First-principles data

a-In-Zn-O (cation ratio In:Zn = 1:5), Zn atom (bonded to 4 O; 3.20 Å from the defect) at two interstitial H from a split H2 (charge 0; as one H on metal and a hydroxyl; the metals nearest to either H are Zn at 1.6 Å, Zn at 2.4 Å, Zn at 2.5 Å, In at 2.6 Å and In at 2.7 Å) by DFT (r2SCAN) (remark: such values missed their lab check; a learned potential made the glass; includes a lasting rearrangement of the glass) => nuclear quadrupole coupling constant C_Q of ⁶⁷Zn 27.4 MHz, EFG asymmetry parameter η 0.43
vacant N site near the interface between a monolayer of WSe₂ and its h-BN overlayer, 5.1 Å into the h-BN from interface 1, at a site bonded to 3 B by r²SCAN+rVV10 (remark: one site in one model; one charge is only metastable; includes a wider rearrangement of the stack; the same calculation in HSE06 missed its lab check) => (+1/0) charge transition level above the VBM of monolayer WSe₂ 1.52 eV
a-Ga-Zn-O (cation ratio Ga:Zn = 1:5), O atom (bonded to 1 Ga and 2 Zn; 3.22 Å from the defect) at interstitial H (charge +1; as a hydroxyl; nearest metals Zn at 2.3 Å, Zn at 2.4 Å, Zn at 2.4 Å, Ga at 2.6 Å and Zn at 3.1 Å) by LAK on r²SCAN geometries (remark: such values missed their lab check; a learned potential made the glass; includes a lasting rearrangement of the glass) => oxygen-17 quadrupolar coupling C_Q 3.91 MHz
2H-WSe2 (P63/mmc) with Re on 2% of the W sites (3.2×10²⁰ cm⁻³), bulk layered crystal, periodic array of neutral dopants, at the undoped r2SCAN+rVV10 lattice, site symmetry mm2, no spin-orbit coupling by r²SCAN on r²SCAN+rVV10 geometries (remark: not checked against measurements; another form is close in energy, and other methods may prefer it; other states lie between the host-like edges) => calculated doping-induced band gap change between the host-like band edges 0.012 eV
(2×1) Si(100) with one chlorine atom chemisorbed on each atom of the surface dimers, etch step (*Si)SiCl3 + H2O(g) → *SiH + SiCl3(OH)(g) (H2O breaking the last Si-Si back bond; once the site has reacted with 2 Cl2), simulation box with 1.18 nm² in-plane area by RPBE//r²SCAN+rVV10 (remark: not checked against measurements; includes the strain of a crowded layer) => E_ads of the reactant (negative if bound) 0.49 eV
polar-oriented GaN with Si₃N₄ overlayers, N atom (bonded to 3 Si at 1.71 to 1.78 Å; 4.8 Å from the defect's centre; 5.3 Å into the amorphous Si3N4 from the interface at the N face (000-1) of GaN) at an N vacancy (charge 0; spin moment 1 μB; 5.1 Å into the amorphous Si3N4 from the interface at the Ga face (0001) of GaN) in a stack by PBEsol ΔSCF on HSE06 geometries (remark: atoms' shifts narrowly missed their lab check; one small model of the interface; includes a wider rearrangement of the stack; atoms move off their sites; a lower structure may be missing) => initial-state N 1s binding energy shift relative to the same atom in the defect-free structure -0.26 eV, final-state contribution to the N 1s core-level shift relative to the same atom without the defect 0.01 eV
GaN, Mn_Ga–V_N center, Q = -1, S = 2, ~C1 by hybrid DFT (HSE06) (remark: may be spin-contaminated) => total spin population on the Ga atoms -0.30 electrons, total spin population on the Mn atoms 4.29 electrons, total spin population on the N atoms 0.00 electrons
gas-phase dissociative ionization e⁻ + V(NtBu)I3 → VI3⁺ + NtBu + 2 e⁻ by PBE0-D3(BJ)//ωB97X-D3(BJ) (remark: not checked against measurements; the double hybrid and the other functionals disagree) => reaction threshold energy from thermochemistry at 0 K 12.24 eV
α-cristobalite SiO2(101) with 4.9 single silanols per nm², band of the O-H stretch of weakly hydrogen-bonded OH bonded to Si (the higher in wavenumber of 2 such; 2 modes per cell) at the reacting site after the step O-H* + HfCp2Me2 → O-Hf(C5H5)2Me* + CH4, 1.6 nm² cell by rev-vdW-DF2 (remark: not checked against measurements; the product may have lower forms) => IR intensity per cell from the dynamic dipole normal to the surface 58 km/mol
non-crystalline In–Ga–Zn oxide with [In]:[Ga]:[Zn] = 1:4:1, O atom (bonded to 2 Ga and 1 Zn; to 3 Ga without the defect; 2.52 Å from the defect) at interstitial H (charge -1; as a hydroxyl; nearest metals Ga at 2.4 Å, Ga at 2.4 Å, Ga at 2.5 Å, In at 2.6 Å and Ga at 2.8 Å) by DFT (r2SCAN) (remark: not checked against measurements; a learned potential made the glass; metals trap two of the electrons, and in HSE06 such forms are almost never as stable as charge +1; includes a lasting rearrangement of the glass; without the cell's charged background, about 0.2 eV higher per unit of positive charge; with the core hole its sign may differ) => O 1s BE shift (initial state only) vs. mean O BE of the defect-free film -0.76 eV, ΔEB(O 1s, initial state) with respect to the same site in the defect-free cell -0.45 eV
GaAlAs2 (P-4m2) with Mg on 3.12% of the Al sites (3.4×10²⁰ cm⁻³), ordered alloy, periodic array of neutral dopants, at the undoped r2SCAN lattice, no spin-orbit coupling by DFT (r2SCAN) (remark: the same calculation in HSE06 missed its lab check) => calculated doping-induced band gap change between the host-like band edges -0.030 eV
O_3≡Si• defect near the SiO₂/Si(111) interface (model 2), 1.2 Å into the amorphous SiO2 from interface 1, total charge 0, reaction: Si• + H2 → Si-H + H by DFT (r2SCAN) (remark: one path at one site in one model; the same calculation in HSE06 missed its lab check) => forward energy barrier 0.42 eV, Ea,rev 0.08 eV, energy of reaction (final minus initial state) 0.34 eV
acac loss from adsorbed SiH₂OC(CH₃)(CHC(CH₃)(O)), giving acac* + SiH₂*, on Co/Si-terminated CoSi₂(110), acac: acetylacetonate by harmonic transition-state theory on RPBE//rev-vdW-DF2 => log10(k1/s⁻¹), forward step, T = 200 °C 4.4, log10(k1/s⁻¹), forward step, T = 300 °C 6.1, log10(k1/s⁻¹), forward step, T = 400 °C 7.2, log10 of the reverse reaction rate per site in s⁻¹ at unit coverages and 300 °C 5.5
HfZrO₄ [#7], La_Zr–N_O center, ordered alloy, lowest-energy configuration for each charge state by hybrid DFT (HSE06) (remark: not checked against measurements) => charge-state +2 relaxation volume, Fermi level pinned to the valence band edge 18.2 Å³, relaxation volume in charge state +2 with the Fermi level at the conduction band minimum 21.7 Å³, dE_f/dε_∥ ((001) biaxial strain, tension positive, charge state +2, EF = E_VBM) -389 meV/%, linear coefficient of E_f(ε) for uniaxial stress in the [100] direction, ε > 0 in tension, charge state +2, εF at the VBM -83 meV/%
non-crystalline In–Ga–Zn oxide with [In]:[Ga]:[Zn] = 3:1:1, In atom (bonded to 5 O; 2.55 Å from the defect) at interstitial H (charge -1; as H on metal; nearest metals Zn at 1.6 Å, In at 2.3 Å, In at 2.6 Å, Zn at 3.7 Å and Ga at 3.7 Å) by DFT (r2SCAN) (remark: such values missed their lab check, which had only other elements; a learned potential made the glass; usually not the lowest form at this charge; includes a lasting rearrangement of the glass) => ¹¹⁵In NQCC (C_Q) -273 MHz, EFG asymmetry parameter η 0.21
InMe3 adsorbed on zinc-blende ZnS(110), with one H2S for each top Zn, a third of them split into SH and H, coverage 0.82 × 10¹⁴ cm⁻², molecular state by r²SCAN+rVV10 => shortest interfacial In-S bond, adsorbate In to substrate S 2.77 Å, largest In-C bond length change, adsorbed minus free molecule 0.042 Å
amorphous In-Ga oxide (In:Ga = 1:5), Ga atom (bonded to 5 O; to 4 O without the defect; 2.41 Å from the defect) at interstitial H (charge +1; as a hydroxyl; nearest metals Ga at 2.4 Å, Ga at 2.6 Å, Ga at 2.7 Å, In at 2.8 Å and In at 2.9 Å) by DFT (r2SCAN) (remark: not checked against measurements; a learned potential made the glass; without the cell's charged background, about 0.2 eV higher per unit of positive charge; with the core hole its sign may differ) => Ga 1s BE shift (initial state only) vs. mean Ga BE of the defect-free film -0.05 eV, ΔEB(Ga 1s, initial state) with respect to the same site in the defect-free cell 0.17 eV
non-crystalline In–Ga–Zn oxide with [In]:[Ga]:[Zn] = 1:1:2, In atom (bonded to 5 O; to 6 O without the defect; 2.62 Å from the defect) at two interstitial H from a split H2 (charge 0; as one H on metal and a hydroxyl; the metals nearest to either H are Zn at 1.6 Å, Zn at 2.5 Å, In at 2.6 Å, In at 2.6 Å and In at 2.8 Å) by DFT (r2SCAN) (remark: not checked against measurements; a learned potential made the glass; with the core hole its sign may differ) => In 1s BE shift (initial state only) vs. mean In BE of the defect-free film 0.10 eV, ΔEB(In 1s, initial state) with respect to the same site in the defect-free cell 0.28 eV
O vacancy near the interface of nitrided SiO2 on 4H-SiC(11-20), distance to interface 1 = 0.6 Å, in a-SiO₂, Si coordination number 2 by TASK (remark: one site in one model; one charge is only metastable; the defect moves or rebonds away from this site; the same calculation in HSE06 missed its lab check) => 0/-2 CTL referenced to the 4H-SiC VBM 3.83 eV
non-crystalline In–Ga–Zn oxide with [In]:[Ga]:[Zn] = 1:2:1, O atom (neighbours Ga at 1.91 Å (which has 3 O), In at 2.09 Å (6 O), In at 2.10 Å (6 O); 3.18 Å from the defect) at an O vacancy (charge 0; the missing O was bonded to 1 In and 2 Ga; nearest metals Ga at 1.5 Å, Ga at 1.8 Å, In at 2.9 Å, In at 2.9 Å and Zn at 3.2 Å), broadening of 1 eV, energy axis shifted so the ZnO peak matches experiment by LAK with a full core hole on r²SCAN geometries (remark: such values missed their lab check; a learned potential made the glass) => leading-edge position of the O K-edge XAS at σ_abs = 0.25 Mb 531.37 eV, E_centroid (O K-edge XAS, 528–548 eV) 538.54 eV, O K-edge XANES peak energy (peak 1 of 2) 533.2 eV, O K-edge absorption peak energy (2nd of 2 peaks) 539.2 eV
silicon nitride wet-etch step in which aqueous HF with HCl breaks the Si-N bond of the model cluster Si(NH₂)F₂-NHSiH₃, microsolvated by 3 additional H2O, c(preassociated etchant) = 1 mol/L, associative path by ωB97M-V/SMD//B3LYP-D4 (remark: this method missed its lab check; probably overstates the barrier, as another protonated group would leave first; ωB97M-V's Si-N barriers are far below those from measured etch rates) => gas-phase ΔEel part of the activation Gibbs energy at 25 °C 88.7 kJ/mol, implicit-solvent correction to the activation free energy at 25 °C -12.8 kJ/mol, zero-point energy contribution to the Gibbs free energy of activation at 25 °C -11.7 kJ/mol, thermal enthalpy correction to ΔG‡ (excluding ZPE) at 25 °C 0.9 kJ/mol, entropic contribution (−TΔS‡) to the Gibbs free energy of activation at 25 °C -4.0 kJ/mol
4H-SiC [P63mc], Fe on C's site, 4H polytype, quasi-cubic (k) C site, charge +1, 1 unpaired electron, Fe relaxed off the site, like an interstitial beside a vacancy, no free-carrier scattering, 1e20 defects/cm³ by HSE06 (partly with r²SCAN force constants) + T-matrix and Boltzmann transport (remark: the same calculation in r2SCAN missed its lab check on dopants that give free carriers; the defect's scattering is probably a little low; leaves out scattering by the defect's spin or reorientation; from a small supercell, whose images affect the defect strongly) => mean inverse phonon lifetime at 2 THz from defect-induced force-constant changes alone 0.44 ns⁻¹, mean inverse phonon lifetime at 3 THz from defect-induced force-constant changes alone 2.7 ns⁻¹, mean inverse phonon lifetime at 4 THz from defect-induced force-constant changes alone 12 ns⁻¹, mean inverse phonon lifetime at 6 THz from defect-induced force-constant changes alone 230 ns⁻¹, mean inverse phonon lifetime at 8 THz from defect-induced force-constant changes alone 170 ns⁻¹, mean inverse phonon lifetime at 12 THz from defect-induced force-constant changes alone 150 ns⁻¹
shorted capacitor of wurtzite Al0.67Sc0.33N (0001) on Mo(110) and under Ti-ended TiN(111), 8 cation planes thick, ordered alloy with zigzag chains of the rarer cation, bcc Mo and rock-salt TiN strained to fit the film, abrupt single-domain model, polarized toward the top interface by RPBE on r²SCAN+rVV10 geometries (remark: the same calculation in HSE06 missed its lab check; the top electrode is strained by up to 5.6%) => Schottky barrier for electrons ΦBn (P away from the contact) 0.98 eV, conduction-band offset from the electrode Fermi level (P toward the interface) 1.61 eV, hole injection barrier at the electrode from which the polarization points away 2.08 eV, p-type Schottky barrier with polarisation pointing towards the interface 1.44 eV
non-crystalline In–Ga–Zn oxide with [In]:[Ga]:[Zn] = 1:1:4, Zn atom (bonded to 4 O; to 5 O without the defect; 2.56 Å from the defect) at an O vacancy (charge +2; the missing O was bonded to 1 In, 1 Ga and 2 Zn; nearest metals Zn at 2.6 Å, In at 2.6 Å, Ga at 2.7 Å, Zn at 2.8 Å and Ga at 3.2 Å) by DFT (r2SCAN) (remark: such values missed their lab check; a learned potential made the glass) => nuclear quadrupole coupling constant C_Q of ⁶⁷Zn 28.7 MHz, EFG asymmetry parameter η 0.12
hydroxylated wurtzite ZnO(0001) (5.6 bridging OH/nm²), surface O atom (bonded to 3 Zn, and to In of the adsorbate; level with the adsorbate-free surface's top heavy atom; one of 2 alike) beside the adsorbed product of the step O-H* + O-InMe2* → (O)2InMe* + CH4 (earlier: InMe3 binds at O-H and loses Me as CH4), surface concentration Γ = 0.92 nm⁻² by r²SCAN ΔSCF on r²SCAN+rVV10 geometries (remark: its lab check passed, but had no case like this; the slab has an unscreened polarization field; the product may have lower forms) => final-state (screening) contribution to the O 1s binding energy shift from the substrate line -0.14 eV
transition state for the gas-phase protolysis reaction ZrCl₂F₂ + HF → ZrClF₃ + HCl, reaction path with spin multiplicity 1 by ωB97X-D3(BJ) => r(Zr–Cl) for the bond being broken 2.64 Å, Mayer bond order of the breaking Zr–Cl bond 0.52, r(H–F) for the bond being broken 1.21 Å, Mayer bond order of the breaking H–F bond 0.37, length of the forming Zr–F bond 2.11 Å, Mayer bond order of the developing zirconium–fluorine bond 0.51
baddeleyite-type HfO₂, Sn_Hf–Ti_Hf center, charge -1, spin 1/2, about C1 symmetry, nucleus: O with 1 Hf at 2.01 Å, 1 Ti at 2.04 Å and 1 Sn at 2.08 Å, 2.04 Å from the atom with the most spin by hybrid DFT (HSE06) => smallest-magnitude principal value of the ¹⁷O hyperfine tensor 1.50 MHz, principal component of A(¹⁷O) with the second-largest magnitude 6.25 MHz, largest-magnitude principal value of the ¹⁷O hyperfine tensor 6.36 MHz, A_iso^core(¹⁷O) -0.35 MHz
gas-phase ligand exchange TaCp(CO)4 + Al(CH3)3 → Ta(CH3)(CO)4 + Al(CH3)2Cp by ωB97M-V//ωB97X-D3(BJ) (remark: not checked against measurements) => enthalpy change from reactants to products at 298 K 230.5 kJ/mol, ΔGr at 1 bar and 100 °C 223.5 kJ/mol, ΔGr at 1 bar and 200 °C 221.4 kJ/mol, ΔGr at 1 bar and 300 °C 219.2 kJ/mol, ΔGr at 1 bar and 400 °C 216.9 kJ/mol
glassy ZrF₄, reaction Zr* + 4 F* + 4 Al(CH3)3(g) → Zr vacancy + Zr(CH3)4(g) + 4 AlF(CH3)2(g) at a top Zr atom (originally bonded to 6 F), periodic surface cell, 1.39 nm² in area by rev-vdW-DF2//r²SCAN+rVV10 (remark: r2SCAN+rVV10 missed its lab check on which materials etch; one site of one small amorphous model) => energy change of the overall reaction per etched atom 3.80 eV
the gas-phase dissociative ionization e⁻ + Ru(vtms)(CO)3 → Ru(vtms)(CO)2⁺ + CO + 2 e⁻, vtms: vinyltrimethylsilane by PBE0-D3(BJ)//ωB97X-D3(BJ) (remark: not checked against measurements) => reaction threshold energy from thermochemistry at 0 K 8.16 eV
GaAs, Ga_As–Hᵢ center, overall spin moment 0 μB when the defect charge is +1, 1 μB when it is 0 by HSE06 + one-dimensional multiphonon theory (remark: the spin is unsure; from an extrapolated curve; other routes probably dominate; depends on where the coupling is taken; such values missed their lab check badly, and real capture can be far faster) => σn (direct multiphonon, 300 K, q = +1) 1e-19 cm², σn (direct multiphonon, 150 K, q = +1) 2.1e-21 cm², σn (direct multiphonon, 450 K, q = +1) 4.3e-19 cm², electron capture coefficient Cn at 300 K by direct multiphonon capture, initial charge state +1 4.8e-12 cm³/s, Eσ for electron capture near 300 K, initial charge state q = +1 0.11 eV
bare Si0.5Ge0.5(100), with buckled dimers (p(2×2)), N atom (bonded to 2 C and Si, and to Si of the surface) of intact adsorbed SiMe3(NMe2), coverage 0.82 per nm² by HSE06 ΔSCF on r²SCAN+rVV10 geometries (remark: its lab check passed, but had no case like this; one random arrangement of the alloy) => BE(N 1s) relative to E_vac of the surface prior to adsorption (single-line experimental calibration) 405.34 eV